First-principles data

When the V_Co–He complex in AlCo (space group Pm-3m) is calculated with RPBE on rescaled r2SCAN geometries (remark: not checked against measurements; run without spin, though r2SCAN would give the crystal moments), the log₁₀ c_v for 50% He trapping at 100 °C (c_v in vacancies per host atom) is -48.2, the log₁₀ c_v for 50% He trapping at 400 °C (c_v in vacancies per host atom) is -26.6 and the log₁₀ c_v for 50% He trapping at 800 °C (c_v in vacancies per host atom) is -16.6.

We ran RPBE on rescaled r2SCAN geometries on He at a vacancy trap site in Al (space group Fm-3m) (remark: not checked against measurements) and found that its log₁₀ c_v for 50% He trapping at 100 °C (c_v in vacancies per host atom) is -33.5, its log₁₀ c_v for 50% He trapping at 400 °C (c_v in vacancies per host atom) is -18.4 and its log₁₀ c_v for 50% He trapping at 800 °C (c_v in vacancies per host atom) is -11.3.